First-principles data

clean TiN(100) surface, reaction Mo(CO)6 → Mo(CO)5* + CO* at a full inhibitor layer of iodoethane (bound by EtI → C2H5* + I*; 1.7 per nm²), less one molecule per cell,, slab cell with a surface area of 1.78 nm² | rev-vdW-DF2//r2SCAN+rVV10 (remark: not checked against measurements; its electronic state is in doubt) | ΔEr for forming the adsorbed products from the non-interacting reactants -0.79 eV
amorphous SiO2 with 4.1 OH per nm², reaction O-H* + Ru(tmm)(CO)3 → O-Ru(CO)3(tmm·H)* (Ru(tmm)(CO)3 = tricarbonyl(trimethylenemethane)ruthenium) at a full inhibitor layer of octylphosphonic acid (bound by OctPO3H2 + OH* → PC8H18O3* + H2O; 4.1 per nm²), less one molecule per cell,, 1.45 nm² cell | r2SCAN+rVV10 (remark: an unconfirmed saddle; one patch of a glass that a learned potential made; the reference layer relaxed to a lower form; the slab has a lower form) | d(H–C) of the reacting pair at the TS 1.29 Å | d(Ru–O) of the reacting pair at the TS 3.39 Å | d(O–H) of the reacting pair at the TS 1.42 Å | d(Ru–C) of the reacting pair at the TS 2.41 Å
amorphous HfO2 with 6.7 OH per nm², functionalized through O-H* + Ru(dmpd)2 → O-Ru(dmpd)* + Hdmpd, dmpd = dimethylpentadienyl, H2 adsorbed, slab cell with a surface area of 1.19 nm² | rev-vdW-DF2//r2SCAN+rVV10 (remark: not checked against measurements; one patch of a glass that a learned potential made; the precursor's own reaction is doubtful) | molecular adsorption energy (negative if bound) -0.33 eV
amorphous MoO3 with 4.1 OH per nm² (a model of molybdenum's native oxide), carrying the product of O-H* + Ru(EtCp)2 → O-Ru(EtCp)* + EtCpH, reaction Ru(EtCp)* + H2 → RuH* + EtCpH, slab cell with a surface area of 1.46 nm² | HSE06-D3(BJ)//r2SCAN+rVV10 (remark: not checked against measurements; one patch of a glass that a learned potential made) | ΔEr for non-interacting reactants going to non-interacting products 2.46 eV
Ru(0001) (clean) vs. a-SiO2 (4.1 OH nm⁻²), initial uptake of Co(CO)3(NO) with no inhibitor, precursor gas at 10 Pa | transition-state theory on rev-vdW-DF2//r2SCAN+rVV10 (no better than guessing on published processes) (remark: this method missed its lab check on sticking probabilities; first steps on ideal surfaces, not a film's selectivity; one patch of a glass that a learned potential made; the slab has a lower form; this approach missed its lab check on selectivity; uptake on Ru(0001) may be too high) | log10 of the Ru(0001)/SiO2 uptake rate ratio at 150 °C 15.1 | log10 of the Ru(0001)/SiO2 uptake rate ratio at 250 °C 12.9 | log10 of the Ru(0001)/SiO2 uptake rate ratio at 350 °C 11.3
clean (110) facet of W, HfCl4 adsorbed on a full inhibitor layer of benzenethiol (bound by PhSH → C6H5S* + ½ H2; 2.0 per nm²), 1.48 nm² surface unit cell, gas-phase pressure of 10 Pa | transition-state theory on optB88-vdW//r2SCAN+rVV10 (remark: not checked against measurements; with estimated vibrations) | lg θeq for molecular adsorption at 250 °C, with no reactions considered -7.3
amorphous WO3 slab with a surface OH density of 4.1 per nm², modeling the native oxide on tungsten, MoCl5 adsorbed on a full inhibitor layer of 3-hexyne (bound by hexyne + H* → C6H11*; 2.7 per nm²), less one molecule per cell,, slab cell with a surface area of 1.46 nm² | rev-vdW-DF2//r2SCAN+rVV10 (remark: not checked against measurements; one patch of a glass that a learned potential made) | molecular adsorption energy (negative if bound) -0.70 eV
clean (111) facet of Cu, bis(cyclopentadienyl)dimethylhafnium adsorbed on a full inhibitor layer of butanethiol (bound by BuSH → C4H9S* + ½ H2; 6.1 per nm²), slab cell with a surface area of 1.48 nm² | rev-vdW-DF2//r2SCAN+rVV10 (remark: not checked against measurements) | molecular adsorption energy (negative if bound) -0.42 eV
O-MoOCl3*-bearing amorphous TiO2 surface with 4.1 OH per nm², made by O-H* + MoOCl4 → O-MoOCl3* + HCl, reaction MoOCl3* + H2 → MoHOCl2* + HCl, slab cell with a surface area of 1.46 nm² | r2SCAN+rVV10 (remark: not checked against measurements; one patch of a glass that a learned potential made) | ΔEr for forming the adsorbed products from the non-interacting reactants 0.64 eV | ΔEr for non-interacting reactants going to non-interacting products 1.02 eV | energy cost of desorbing the volatile by-product 0.38 eV
disordered RuO2 layer on Ru(0001), with 3.8 OH per nm² (a model of ruthenium's native oxide), reaction C6H6N* + H2O → aniline + OH* at a full inhibitor layer of aniline (bound by aniline + OH* → C6H6N* + H2O; 3.8 per nm²), 1.57 nm² cell | r2SCAN+rVV10 (remark: one patch of a glass that a learned potential made) | dTS(H–N) of the bond formed in the reaction 1.27 Å | dTS(O–H) of the bond cleaved in the reaction 1.21 Å | lower bound on the magnitude of the imaginary vibrational frequency at the transition state 790 cm-1 | ZPE(TS) − ZPE(separated reactants) 0.04 eV
Si(100)-(2×1), with one H on each dimer atom, reaction Ru(acac)2(CO)2 → Ru(acac)(CO)2* + acac* (opening one of the surface's Si-Si bonds; Ru(acac)2(CO)2 = bis(acetylacetonato)dicarbonylruthenium), 2.36 nm² cell, gas at 10 Pa | transition-state theory on optB88-vdW//r2SCAN+rVV10 (remark: r2SCAN+rVV10 missed its lab check on sticking probabilities; a higher saddle may lie on the way; a lower path may exist; other bonds change too; the product can fall back, so it assumes a further step that takes 1 s; the saddle may be that of another motion; with estimated vibrations) | log10 of the site-normalised net rate (s⁻¹) at 150 °C, parallel reactions not considered -15.9 | log10 of the site-normalised net rate (s⁻¹) at 250 °C, parallel reactions not considered -15.7 | log10 of the site-normalised net rate (s⁻¹) at 350 °C, parallel reactions not considered -15.6 | log10 of the site-normalised net rate (s⁻¹) at 450 °C, parallel reactions not considered -15.5
bare Mo(110), reaction MoO2Cl2 → MoOCl2* + O* at a full inhibitor layer of hexanethiol (bound by HexSH → C6H13S* + ½ H2; 5.9 per nm²), less one molecule per cell,, 1.54 nm² cell | r2SCAN+rVV10 (remark: not checked against measurements; the inhibitors move aside, over an unknown barrier; the reference layer relaxed to a lower form) | ΔEr for forming the adsorbed products from the non-interacting reactants -3.99 eV